r2SCAN+rVV10 run on Fr2CaBr2Cl2 (space group I4/mmm, tetragonal) finished: electron mass (in the ab plane) = 0.35 m_e, electron mass (along c) = 0.37 m_e